Calculated properties

formula & symmetry & case & theory & remark & WF [eV] \\
\hline
NiAl & Pm-3m & (4 4 -1) surface, unreconstructed, vicinal to (110), lowest-energy edge termination in PBEsol at midway chemical potentials, whose least coordinated atom is Al with 7 neighbours, with 0.5 more Al atoms per period than the crystal and its terraces would have & RPBE on rescaled PBEsol geometries & not checked against measurements & 4.49 \\